First-principles data

PBEsol gives Sn₂Zn₃Se₂Te₃ (C2/m) a lowest optical phonon at the zone centre (negative if imaginary) of -78.38 cm⁻¹.

PBEsol predicts that BaCa5ZrO8 (Immm) has a formation energy of -3.07 eV per atom.